crystal  symmetry  case  theory  remark  result
sinoite (Si2N2O)  -  Zn incorporated on the Si sublattice, charge 0, spin 1, about C1 symmetry, nucleus: N with 2 Si at 1.73 to 1.74 Å and 1 Zn at 1.99 Å, with the most spin, mean of 2 alike  HSE06  -  local p-channel spin population (PAW-sphere projection) 0.510 electrons
SiGe (F-43m) with Ga on 3.7% of the Ge sites (8.7×10²⁰ cm⁻³)  -  ordered alloy, periodic array of neutral dopants, at the undoped r2SCAN lattice, no spin-orbit coupling  HSE06 on r²SCAN geometries  this method missed its lab check  m*_opt (holes) 0.325 m₀; unscreened free-carrier plasma energy 1.92 eV
Si  -  substitutional Zn neighboring O in an interstitial position, charge -1, spin 1/2, about Cs symmetry, nucleus: Si with 1 O at 1.63 Å, 2 Si at 2.32 Å and 1 Zn at 2.48 Å, with the most spin  PBEsol on HSE06 geometries  -  Voronoi spin population of the atom 0.196 electrons
gaseous Ir(NH2)2⁺  -  cation of: diamidoiridium  ωB97M-V//ωB97X-D3(BJ)  a ground state's spin is unsure  ground-state 2S + 1 value 3
reaction MoO(acac)2(OH)* → MoO2(acac)2* + H* on Mo(321)  -  acac: acetylacetonate  harmonic transition-state theory on RPBE//rev-vdW-DF2  a lower minimum than the products' lies just after the saddle  log10 kb (s⁻¹ per site, unit coverages) at 300 °C 7.3
amorphous In-Ga-Zn-O (In:Ga:Zn = 1:4:1)  -  Ga atom (bonded to 5 O; 3.03 Å from the defect) at interstitial H (charge +1; as a hydroxyl; nearest metals In at 2.4 Å, Ga at 2.5 Å, Ga at 2.6 Å, Ga at 2.8 Å and Ga at 3.0 Å)  r2SCAN  such values missed their lab check; a learned potential made the glass  C_Q(⁷¹Ga) -10.4 MHz; electric field gradient asymmetry parameter 0.60
gaseous MoO2(OMe)  -  name: methoxodioxomolybdenum  CCSD(T)//ωB97X-D3(BJ)  not checked against measurements  ionisation energy (vertical) 8.78 eV; first adiabatic ionization energy 8.53 eV; vertical first electron affinity 1.59 eV; adiabatic electron affinity Eea 1.87 eV; negative-ion vertical detachment energy 1.91 eV
N(CH3)3 adsorbed on the Al-terminated RuAl(100) surface  -  -  rev-vdW-DF2  this method missed its lab check  chemisorption or physisorption energy (negative if bound) -0.99 eV; E_form (ref. CH4(g), NH3(g), H2(g)) 1.63 eV
calcium- and hafnium-codoped wurtzite GaN, with 16.7% and 16.7% of cation sites occupied, respectively  -  zero external stress, single Ga32Ca8Hf8N48 SQS cell, concerted ferroelectric switching via layered hexagonal geometry  r2SCAN  not checked against measurements  polarization reversal barrier 249.2 meV per formula unit; energy of the switched state relative to the initial state, with the dopant sites unchanged -1.6 meV per formula unit; Ps = ΔP/2 along the c axis 114.2 μC/cm²
gaseous Ir(triaz)3  -  triaz: 1,3-diisopropyltriazenido  PBE0-D3(BJ)  -  shortest center-to-ligand Ir-N distance 2.031 Å; d_max(Ir-N), center to ligand 2.064 Å; partial charge on the central Ir from IAO population analysis 0.95 e; Bader partial charge on the Ir centre 1.33 e
amorphous In-Ga-Zn-O (In:Ga:Zn = 2:2:1)  -  O atom (bonded to 1 In and 2 Ga; 3.87 Å from the defect) at interstitial H (charge -1; as H on metal; nearest metals Ga at 1.7 Å, Zn at 1.8 Å, Zn at 2.7 Å, Ga at 3.0 Å and Ga at 3.1 Å)  r2SCAN  such values missed their lab check; a learned potential made the glass; usually not the lowest form at this charge  ¹⁷O QCC (C_Q) 5.87 MHz; electric field gradient asymmetry parameter 0.15
reaction Ir(C2H4)2Cp(g) + 5/2 H2(g) → Ir(s) + 9/2 C2H4(g)  -  -  RPBE//rev-vdW-DF2  this method missed its lab check, putting depositions too far uphill  reaction energy from total electronic energies -0.77 eV; ΔrG at 200 °C, pi = 1 bar for every gas -1.74 eV; ΔrG at 300 °C, pi = 1 bar for every gas -1.99 eV; ΔrG at 400 °C, pi = 1 bar for every gas -2.23 eV
bare W(110) slab  -  reaction Hf(NEtMe)4 → Hf(NEtMe)3* + NEtMe* (Hf(NEtMe)4 = tetrakis(ethylmethylamido)hafnium) at a full inhibitor layer of (dimethylamino)trimethylsilane (bound by SiMe3(NMe2) → SiC5H14N* + ½ H2; 2.0 per nm²), supercell area of 1.48 nm²  optB88-vdW//r²SCAN+rVV10  not checked against measurements; its electronic state is in doubt; the inhibitors move aside, over an unknown barrier  ΔE‡ (from the adsorbed state) 2.48 eV
fluorinated wurtzite ZnO(0001), with 5.6 bridging F per nm²  -  cell area 1.08 nm²  r²SCAN+rVV10  the polar slab has an unscreened field  valence band maximum of the slab's upper half relative to vacuum -6.83 eV; lowest unoccupied state in the upper half of the slab, referenced to the vacuum level -5.19 eV
a C dangling bond (backed by three Si) near the interface of SiO2 on the polar faces of 4H-SiC  -  0.8 Å into the 4H-SiC from interface 2, the C face, (000-1), of 4H-SiC against SiO2, total charge 0, reaction: C-H + H2O → C-OH + H2  HSE06  one path at one site in one model; an end point may not be fully relaxed; more than one step, with one saddle converged; not checked against measurements  Ea (forward) 4.32 eV
Rh7La2  No. 166  after r2SCAN structural relaxation  r²SCAN + Boltzmann transport with a constant relaxation time  this method missed its lab check on Hall coefficients for a constant mean free path; so anisotropic that a polycrystal's value can lie far from the mean  weak-field ordinary Hall coefficient at 295 K with the magnetic field along the a axis 0.257 ×10⁻¹⁰ m³/C; low-field ordinary Hall coeff. (295 K, B ∥ c, n-type negative) 1.69 ×10⁻¹⁰ m³/C; ordinary Hall effect (OHE) coefficient averaged over orientations at 295 K (weak field, negative for electrons) 0.736 ×10⁻¹⁰ m³/C
amorphous Si3N4 with 4.3 NH2 and 4.3 NH per nm²  -  reaction N-H* + Ru(PhEt)(Et-chd) → N-Ru(PhEt)(Et-chd·H)* (Ru(PhEt)(Et-chd) = (1-ethyl-1,4-cyclohexadiene)(ethylbenzene)ruthenium), 1.16 nm² cell, gas at 10 Pa  transition-state theory on rev-vdW-DF2//r²SCAN+rVV10  this method missed its lab check on sticking probabilities; a lower path may exist; crowded by its periodic images; its edge-sharing tetrahedra may be unusually reactive; one patch of a glass that a learned potential made; the slab has a lower form; with estimated vibrations  log10 of the forward rate constant from the adsorbed state (s⁻¹) at 250 °C -3.6
3C-SiC  -  Co incorporated on the C sublattice, q = +1, Co displaced from the lattice site on relaxation, similar to a vacancy–interstitial complex  r²SCAN + T-matrix  not checked against measurements; the defect's scattering is probably a little low; a weak resonance can come from the cell's size  frequency of resonant phonon scattering 3.0 THz
S-substituted amorphous HfO2 (2.5 O/nm² replaced, initially bare surface)  -  reaction O(surface) + 1/2 S2(g) → S(surface) + 1/2 O2(g), cell area 1.20 nm²  RPBE//r²SCAN+rVV10  not checked against measurements; a rebuilt layer, which a real surface needn't reach; one patch of a glass that a learned potential made  ΔEr averaged over coverage from 0 to this value 1.56 eV
splitting of a free PH3 molecule into neutral PH2 and H fragments  -  -  B2GP-PLYP-D3(BJ)//ωB97X-D3(BJ)  not checked against measurements  bond dissociation energy D_0 3.38 eV
gaseous WF6(SMe2)⁺  -  doublet, in loosely held pieces, cation of: (dimethyl sulfide)hexafluorotungsten  ωB97X-D3(BJ)  -  Hirshfeld charge on W 1.01 e; least positive Hirshfeld charge at a single F center -0.19 e; most positive Hirshfeld charge on a single F atom -0.12 e; unpaired spin population on tungsten from Hirshfeld analysis 0.01; spin population (Hirshfeld) of each fluorine atom 0.00
uncoated TiN(100) substrate  -  ordered monolayer of the amine C18H39N (R-NH2 → RNH2*, R = octadecyl), 4.48 molecules/nm², 2 per cell  rev-vdW-DF2  not checked against measurements  grafting energy per molecule from the vapour onto the ungrafted surface (favourable when negative) -2.30 eV; area-normalized reaction energy with respect to the uncoated substrate and the vapor (negative values favorable) -10.3 eV/nm²; work function of the bare surface 3.19 eV
Cu at the coincidence interface of Ru(0001) with Ti(0001)  -  one solute atom per 1.01 nm², matched at 16:13 surface cells, rotated by 13.9°, Ti strained by 2.2% and 2.2%  RPBE  not checked against measurements; an idealized interface, with no sites tried inside the Ti  solute segregation energy to the lowest-energy site from a substitutional site in bulk Ru (negative if bound) -0.55 eV
fluorine substituting for oxygen in amorphous indium zinc oxide with In:Zn = 1:5  -  at the oxygen site with four zinc nearest neighbours at 1.93, 1.99, 2.04 and 2.07 Å prior to defect formation  HSE06  a learned potential made the glass; not checked against measurements; one site in one model; in a larger cell the conduction band may take its electrons  (+1/-1) CTL below the CBM -1.15 eV
non-crystalline In-Ga oxide of metal composition In:Ga = 1:1  -  O atom (bonded to 1 In and 3 Ga; 2.67 Å from the defect) at interstitial H (charge +1; as a hydroxyl; nearest metals Ga at 2.4 Å, Ga at 2.5 Å, In at 2.5 Å, In at 2.6 Å and Ga at 3.1 Å)  LAK on r²SCAN geometries  such values missed their lab check; a learned potential made the glass  ¹⁷O QCC (C_Q) 2.21 MHz
shorted BaTiO3-based FeCAP (P4mm phase, (001) orientation) with Al(001) electrodes  -  16 cation planes thick, ending in TiO2 below and BaO above, fcc Al strained to fit the film, abrupt single-domain model, polarized toward the top interface, polarity named as it started  r²SCAN+rVV10  not checked against measurements; the film lost most of its polarization as it relaxed; an electrode reconstructed; carriers spilled into the film in r2SCAN+rVV10, so barriers and fields reflect a pinned band edge, not the interface; rough, as the potential in the film isn't linear  electric flux density D at mid-thickness of the film -1.1 μC/cm²
gaseous Ru(allyl)Br(CO)  -  name: (allyl)bromo(carbonyl)ruthenium  binary-encounter-Bethe (BEB) theory on Hartree-Fock orbitals with an ωB97M-V threshold  not checked against measurements; Hartree-Fock's electronic state may differ from DFT's  70 eV total electron ionisation (EI) cross-section 18.3 Å²; 100 eV total electron ionisation (EI) cross-section 17.9 Å²; 200 eV total electron ionisation (EI) cross-section 14.4 Å²; 500 eV total electron ionisation (EI) cross-section 8.59 Å²; 1000 eV total electron ionisation (EI) cross-section 5.24 Å²
atomic O adsorbed on bare Au(111)  -  coverage 0.86 per nm²  r²SCAN+rVV10  the real surface's reconstruction is left out  net QTAIM charge of the adsorbate -0.82 e; work function shift upon adsorption 0.17 eV; modulus of the adsorbate's Hirshfeld-projected spin magnetic moment 0.00 Bohr magnetons
EtCOOH adsorbed on α-cristobalite SiO2(101) with 2.4 OSiMe3 and 2.4 OH per nm²  -  coverage 0.61 × 10¹⁴ cm⁻², molecular state  r²SCAN+rVV10  distant slab atoms move, so it may depend on the cell's size; one of several forms of this termination; at best metastable, as a reacted form is lower in r2SCAN+rVV10  shortest O-H···O hydrogen bond length, from the adsorbate's H to the acceptor 1.70 Å; largest change in C–O bond distance upon adsorption -0.029 Å; largest change in O–H bond distance upon adsorption 0.023 Å
Mg dopant on the Al sublattice at the (10-10)-plane 180° domain wall in wurtzite AlN  -  IDB* zigzag inversion boundary, net charge -1 on the defect, defect density on the wall 1 per 93 Å², wall moving as a whole flat front  r²SCAN+rVV10  not checked against measurements; uncorrected for its images' field, which can attract the wall  ΔE‡ of the domain-wall step through the defect, easier direction 3.008 eV; energy barrier for the domain wall to step through the defect in the harder direction 3.215 eV; overall energy barrier for the domain wall to pass the defect, easier direction 3.215 eV; largest overall uphill energy for the domain wall to get past the defect, harder of the two directions 3.253 eV
amorphous InGaZnO4  -  O atom (bonded to 2 In and 1 Ga; 3.29 Å from the defect) at an O vacancy holding one H (charge +1; as H on metal; the missing O was bonded to 2 In and 1 Zn; nearest metals In at 2.0 Å, In at 2.2 Å, Zn at 2.6 Å, Ga at 3.4 Å and Ga at 3.6 Å)  r2SCAN  such values missed their lab check; a learned potential made the glass; includes a lasting rearrangement of the glass  ¹⁷O QCC (C_Q) 3.67 MHz; electric field gradient asymmetry parameter 0.53
amorphous In-Ga-Zn-O (In:Ga:Zn = 3:1:2)  -  In atom (neighbours O at 2.05, 2.12, 2.18, 2.23, 2.27 and 2.35 Å; nearest metal Zn at 3.07 Å), melt-quench model no. 6, without defects  r2SCAN  not checked against measurements; a learned potential made the glass  initial-state contribution to the In 1s binding energy shift from the average over In atoms in the defect-free film -0.09 eV